DFT results

Formula; System; Theory; Remark; E_seg,min (from a substitutional site in bulk NiAl, negative if bound) [eV]
Ta substituting for Ni at the Σ3 (111)[1-10] symmetric tilt grain boundary in CsCl-type NiAl; one solute atom per 0.57 nm²; RPBE; not checked against measurements; -0.61